{"compound": "VAl10", "space_group": "Fd-3m, cubic", "method": "rev-vdW-DF2", "remark": "not checked against measurements", "Gibbs energy of formation, harmonic approximation, 200 °C [eV atom⁻¹]": -0.086, "Gibbs energy of formation, harmonic approximation, 300 °C [eV atom⁻¹]": -0.083, "Gibbs energy of formation, harmonic approximation, 400 °C [eV atom⁻¹]": -0.080}
{"compound": "isolated neutral Na–Na diatomic system", "system": "lowest electronic state found, spin-unrestricted", "method": "scalar-relativistic r²SCAN", "net unpaired electron count at an internuclear distance of 1.5 Å": 0.00, "net unpaired electron count at an internuclear distance of 1.6 Å": 0.00, "net unpaired electron count at an internuclear distance of 1.8 Å": 0.00, "net unpaired electron count at an internuclear distance of 2 Å": 0.00, "net unpaired electron count at an internuclear distance of 2.2 Å": 0.00, "net unpaired electron count at an internuclear distance of 2.4 Å": 0.00}
{"compound": "amorphous indium zinc oxide with an atomic In:Zn ratio of 2:1", "system": "In atom (neighbours O at 2.12, 2.15, 2.16, 2.17 and 2.19 Å; nearest metal Zn at 3.05 Å; 4.79 Å from the defect) at an O vacancy (charge +1; the missing O was bonded to 2 In and 1 Zn; nearest metals Zn at 2.0 Å, In at 2.0 Å, In at 2.0 Å, In at 3.6 Å and Zn at 3.6 Å)", "method": "LAK on r²SCAN geometries", "remark": "a learned potential made the glass; the structure isn't a minimum in HSE06; it may ionize in a larger cell; this form is never the stable one in HSE06", "Ns↑ − Ns↓ in the atom's PAW sphere [electrons]": 0.002, "atomic p spin population (PAW sphere) [electrons]": 0.000, "l = 2 spin population in the atom's PAW augmentation sphere [electrons]": 0.000}
{"compound": "isolated slab with 6 metal-atom layers built from bulk P42/nmc Hf0.5Zr0.5O2 in the (101) orientation", "system": "indexed on a 3.6 × 3.6 × 5.2 Å cell, Hf and Zr in alternate planes, bare, doped with 1 Si for Hf per 45 Å² cell, dopants in the outermost cation layer", "method": "PBEsol on r²SCAN+rVV10 geometries", "remark": "the same calculation in r2SCAN+rVV10 missed its lab check; the doped film is only metastable", "Si segregation energy relative to the slab centre (negative if favourable) [eV per Si]": -0.026}
{"compound": "neutral Na atom interacting with a neutral Si atom in vacuum", "system": "lowest electronic state found, spin-unrestricted", "method": "scalar-relativistic ωB97M-V", "remark": "unlike r2SCAN's", "net unpaired electron count at an internuclear distance of 0.8 Å": 1, "net unpaired electron count at an internuclear distance of 0.9 Å": 1, "net unpaired electron count at an internuclear distance of 1 Å": 1, "net unpaired electron count at an internuclear distance of 1.1 Å": 1, "net unpaired electron count at an internuclear distance of 1.2 Å": 1, "net unpaired electron count at an internuclear distance of 1.3 Å": 1}
{"compound": "the gas-phase dissociation GeF(NH2)2⁺ → Ge(NH2)2⁺ + F", "method": "ωB97M-V//ωB97X-D3(BJ)", "remark": "not checked against measurements", "dissociation energy D_0 [eV]": 4.81}
{"compound": "gas-phase reaction Pd(nacnac)2 → Pd(nacnac) + nacnac", "system": "nacnac: N,N'-dimethyl-2,4-pentanediiminato", "method": "a collision-limit estimate on r²SCAN-D4//PBE0-D3(BJ)", "remark": "not checked against measurements", "upper-bound log10 k(p→∞) at 200 °C, with k in s⁻¹": -11.2, "upper-bound log10 k(p→∞) at 300 °C, with k in s⁻¹": -5.2, "upper-bound log10 k(p→∞) at 400 °C, with k in s⁻¹": -1.0}
{"compound": "Mg in place of Ga at the 180° domain wall on (10-10) in wurtzite GaN", "system": "the zigzag inversion boundary IDB*, charge -1, one defect per 99 Å² of wall, wall moving held flat", "method": "HSE06 on r²SCAN+rVV10 geometries", "remark": "not checked against measurements", "activation energy for motion of an equal area of pristine domain wall [eV]": 3.425}
{"compound": "gaseous GaF2Cl⁻", "system": "doublet, anion of: chlorodifluorogallium", "method": "ωB97X-D3(BJ)", "vibrational wavenumber in the harmonic approximation (mode 1 out of 6, lowest first) [cm^-1]": 135, "vibrational wavenumber in the harmonic approximation (mode 2 out of 6, lowest first) [cm^-1]": 167, "vibrational wavenumber in the harmonic approximation (mode 3 out of 6, lowest first) [cm^-1]": 206, "vibrational wavenumber in the harmonic approximation (mode 4 out of 6, lowest first) [cm^-1]": 322, "vibrational wavenumber in the harmonic approximation (mode 5 out of 6, lowest first) [cm^-1]": 562, "vibrational wavenumber in the harmonic approximation (mode 6 out of 6, lowest first) [cm^-1]": 568}
{"compound": "monoclinic hafnium(IV) oxide", "space_group": "P21/c, monoclinic", "system": "hafnium-site cadmium (Cd_Hf), charge -2", "method": "r²SCAN", "remark": "such values missed their lab check", "initial-state O 1s core-level shift ΔEB with respect to the perfect crystal for the atom at 3.6 Å from the defect centre [eV]": -0.42}
{"compound": "pristine (100) surface of TiN", "system": "reaction RuCp2 → C10H9Ru* + H* (by C-H scission, on the surface's metal atoms; RuCp2 = bis(cyclopentadienyl)ruthenium) at a full inhibitor layer of bis(dimethylamino)dimethylsilane (bound by SiMe2(NMe2)2 → SiC4H12N* + C2H6N*; 1.1 per nm²), 1.78 nm² cell, gas at 10 Pa", "method": "transition-state theory on rev-vdW-DF2//r²SCAN+rVV10", "remark": "not checked against measurements; its electronic state is in doubt; with estimated vibrations", "kB T² d ln k/dT for the reaction from the adsorbed state at 250 °C [eV]": 1.79, "lg(k/s⁻¹) for the reaction starting from the adsorbed state, 250 °C": -4.4}
{"compound": "the gas-phase reaction La(dmap)3 → La(dmap)2 + dmap", "system": "dmap: 1-dimethylamino-2-propoxo", "method": "a collision-limit estimate on ωB97M(2)//PBE0-D3(BJ)", "remark": "not checked against measurements; the functionals disagree widely", "upper-bound log10 k(p→∞) at 200 °C, with k in s⁻¹": -36.4, "upper-bound log10 k(p→∞) at 300 °C, with k in s⁻¹": -26.4, "upper-bound log10 k(p→∞) at 400 °C, with k in s⁻¹": -19.3}
{"compound": "the reaction Ru(chd)(CO)3* → Ru(CO)3* + chd* on Ru(0001) precovered with 1.3 chd per nm²", "system": "1.59 nm² cell, chd: 1,3-cyclohexadiene", "method": "optB88-vdW//rev-vdW-DF2", "remark": "the same calculation in rev-vdW-DF2 missed its lab check on clean surfaces' barriers; the search may have missed a lower arrangement of the layer; the clean surface's value is doubtful", "difference in gas-referenced transition-state energy between the covered and clean surfaces (covered − clean) [eV]": -0.31}
{"compound": "gaseous Nb(OEt)", "system": "name: ethoxoniobium", "method": "ωB97M-V//ωB97X-D3(BJ)", "remark": "not checked against measurements", "vertical ionization potential [eV]": 6.40, "adiabatic ionisation potential (AIP) [eV]": 5.98, "vertical electron affinity [eV]": 0.66, "adiabatic EA [eV]": 0.71, "E(neutral) − E(anion) at the anion's equilibrium geometry [eV]": 0.73}
{"compound": "anatase titanium(IV) oxide", "system": "titanium-site chromium (Cr_Ti), in its lowest form at each charge", "method": "HSE", "remark": "the supercell may bias an open shell's anisotropy; not checked against measurements", "P_min (q = 0), lowest principal value of the elastic dipole tensor Pij (P > 0 for expansion) [eV]": -4.9, "P2 (q = 0), elastic dipole tensor eigenvalue with P1 ≤ P2 ≤ P3 (positive for expansion) [eV]": -3.1, "elastic dipole tensor, max. principal value (q = 0, > 0 for expansion) [eV]": 0.9}
{"compound": "gas-phase dissociative electron attachment e⁻ + AcOMe → CH3OCO⁻ + CH3", "system": "parent molecule: methyl acetate", "method": "PBE0-D3(BJ)//ωB97X-D3(BJ)", "remark": "not checked against measurements", "thermochemical threshold Eth(0 K) [eV]": 2.84}
{"compound": "CaGaN", "space_group": "P4/nmm, tetragonal", "system": "r2SCAN structure", "method": "r²SCAN with spin–orbit coupling + Boltzmann transport with a constant relaxation time", "remark": "the same calculation in r2SCAN missed its lab check on Hall coefficients for a constant mean free path; so anisotropic that a polycrystal's value can lie far from the mean", "normal Hall coefficient at 295 K (low field along a, negative for n-type conduction) [×10⁻¹⁰ m³/C]": -10.5, "295 K low-field ordinary Hall coefficient (B along c, electrons negative, holes positive) [×10⁻¹⁰ m³/C]": -0.463, "directional mean of the ordinary Hall coefficient for ωcτ ≪ 1 at 295 K (RH < 0 for electrons) [×10⁻¹⁰ m³/C]": -7.18}
{"compound": "Ag_5 on one layer of hexagonal BN (h-BN)", "system": "lowest form found, unreacted with the surface", "method": "rev-vdW-DF2", "remark": "the same calculation in r2SCAN+rVV10 missed its lab check; the program warned about an electronic state", "per-atom dissociation energy of the supported cluster into isolated adatoms [eV]": 1.23, "energy to remove one atom from the cluster as an isolated adatom [eV]": 1.50, "per-atom energy with the bulk metal as zero [eV]": 1.35, "Eb/n relative to isolated gas-phase atoms (positive = bound) [eV]": 1.42, "fragmentation energy into adsorbed clusters of 3 and 2 atoms [eV]": 1.62}
{"compound": "amorphous In-Ga-Zn-O (In:Ga:Zn = 1:3:2)", "system": "Ga atom (bonded to 4 O; 3.72 Å from the defect) at interstitial H (charge -1; as H on metal; nearest metals Zn at 1.6 Å, Ga at 1.8 Å, Zn at 2.8 Å, Zn at 2.9 Å and Ga at 2.9 Å)", "method": "r²SCAN", "remark": "not checked against measurements; a learned potential made the glass; usually not the lowest form at this charge; without the cell's charged background, about 0.2 eV higher per unit of positive charge; with the core hole its sign may differ", "ΔEB(Ga 1s, initial state) with respect to the pristine-film Ga average [eV]": 0.15, "initial-state Ga 1s core-level shift (CLS) from the same atom's binding energy in the pristine structure [eV]": 0.07}
{"compound": "gas-phase reaction AsH2(SMe) → AsH2 + SMe", "method": "ωB97M(2)//PBE0-D3(BJ)", "remark": "not checked against measurements", "BDE at 298 K [kJ mol⁻¹]": 243.7}
{"compound": "bare Cu(111)", "system": "(diisopropylamino)silane adsorbed on a full inhibitor layer of butanethiol (bound by BuSH → C4H9S* + ½ H2; 6.1 per nm²), less one molecule per cell,, 1.48 nm² cell, gas at 10 Pa", "method": "transition-state theory on rev-vdW-DF2//r²SCAN+rVV10", "remark": "not checked against measurements; with estimated vibrations", "lg θeq for molecular adsorption at 250 °C, with no reactions considered": -9.9}
{"compound": "gas-phase reaction SiI3OCH3 → SiIOCH3 + I2", "method": "CCSD(T)//PBE0-D3(BJ)", "remark": "not checked against measurements", "heat of reaction, ΔH, at 298 K [kJ mol⁻¹]": 279.0}
{"compound": "BCl3 on B-precovered Mo(321) (23.4 B/nm²)", "system": "1.11 nm² cell", "method": "RPBE//rev-vdW-DF2", "remark": "the same calculation in rev-vdW-DF2 missed its lab check on clean surfaces; the surface itself rearranges; the layer rearranges into a lower form than its reference; an adsorbed state may be short-lived; the layer has a lower arrangement that the search missed", "E_ads (negative if bound) [eV]": 0.22, "ΔE_ads relative to the clean surface (positive = weaker adsorption) [eV]": 1.52}
{"compound": "the gas-phase dissociative ionization e⁻ + TiCl3(NHMe) → TiCl3 + NHMe⁺ (rearranged) + 2 e⁻", "method": "B2GP-PLYP-D3(BJ)//ωB97X-D3(BJ)", "remark": "not checked against measurements", "thermochemical threshold Eth(0 K) [eV]": 9.42}